DFT (r2SCAN) gives a Si vacancy near the interface of SiO2 on Si(001) under 1.5% biaxial compression (7.7 Å into the Si from interface 1, at a site bonded to 4 Si) (remark: one site in one model; the same calculation in HSE06 missed its lab check) a Hubbard U of the defect level, U_eff, with q = +1 as the middle charge state of 0.24 eV, a Hubbard U of the defect level, U_eff, with q = 0 as the middle charge state of 0.56 eV, a Hubbard U of the defect level, U_eff, with q = -1 as the middle charge state of 0.27 eV and a Hubbard U of the defect level, U_eff, with q = -2 as the middle charge state of 0.61 eV. HISS gives O interstitial in amorphous InGaZnO4 (cooling rate 3 K/ps) (at a site where it rests at charge 0 as a peroxide ion, with O bonded to Ga at 1.89 Å, In at 2.19 Å, and O bonded to Zn at 1.96 Å, In at 2.25 Å, Ga at 2.33 Å) (remark: a learned potential made the glass; not checked against measurements, and a related check on crystals missed; a single hole may be bound too weakly; one site in one model) a correlation energy U of -0.72 eV. DFT (r2SCAN) predicts that an H interstitial near where Al2SiO5 meets the (0001) face of GaN (5.1 Å into the GaN from interface 2, the N face, (000-1), of GaN against Al2SiO5, bonded to 1 Ga + 1 N at charge +1, bonded to 3 Ga at charge -1) (remark: one site in one model; the same calculation in HSE06 missed its lab check) has a Hubbard U of the defect level, U_eff, with q = 0 as the middle charge state of -1.59 eV. HSE06 (relaxed in HSE06) gives a peroxide defect formed by hole self-trapping (charge state +2) in amorphous In-Ga-Zn-O (In:Ga:Zn = 4:1:1) (within a few Å of an O site at EV, initially d(O–Zn) = 1.98 Å and d(O–In) = 2.05, 2.13 Å) (remark: a learned potential made the glass; not checked against measurements, and a related check on crystals missed; one site in one model) a correlation energy U of -0.91 eV. HISS gives interstitial oxygen in amorphous gallium zinc oxide (Ga:Zn = 1:1) (at a site where it rests at charge 0 as a peroxide ion, with O bonded to Ga at 1.94 Å, Zn at 2.05 Å, Zn at 2.06 Å, and O bonded to Zn at 1.95 Å, Zn at 2.33 Å, Zn at 2.41 Å) (remark: a learned potential made the glass; not checked against measurements, and a related check on crystals missed; a single hole may be bound too weakly; one site in one model) a correlation energy U of -0.48 eV. HISS gives interstitial hydrogen near the interface of a pseudomorphic Si0.5Ge0.5 layer on Si(001) (4.1 Å into the Si from interface 1, bonded to 2 Si at charge +1, bonded to 1 Si at charge -1) (remark: one site in one model; the same calculation in HSE06 missed its lab check) a Hubbard U of the defect level, U_eff, with q = 0 as the middle charge state of -0.26 eV. TASK predicts that extra H atom at an interstitial site near the amorphous Al2O3/amorphous InGaZnO4 interface (amorphous InGaZnO4 layer, 4.5 Å away from interface 1, bonded to 1 oxygen when the charge is +1 and to 1 gallium when it is -1) (remark: one site in one model; the H stays a proton, with its electrons on the stack's own atoms; its depth differs with its charge; the same calculation in HSE06 missed its lab check) has a Hubbard U of the defect level, U_eff, with q = 0 as the middle charge state of -2.13 eV. hybrid DFT (HSE06) gives a C3≡Si• dangling bond near the SiO2/4H-SiC polar-face interfaces, model 3 (d = 0.7 Å into 4H-SiC, interface 1: SiO2/Si-face 4H-SiC(0001)) (remark: one site in one model; this method failed its lab check) a Hubbard U of the defect level, U_eff, with q = 0 as the middle charge state of 1.30 eV.